With r²SCAN, we obtain for GdCd2 (P6/mmm) a bulk modulus B of 58 GPa.
With r²SCAN, we obtain for Mg14ZrSn intermetallic (Amm2, #38) a bulk modulus B of 46 GPa.